Q: What does RPBE give for a single Cu adatom on Cu(100) with Co in a quarter of its top layer (remark: not checked against measurements; the added element's arrangement is assumed)?
A: The hopping barrier along the easiest diffusion direction is 0.578 eV and the energy barrier for the exchange mechanism with a surface atom is 0.711 eV.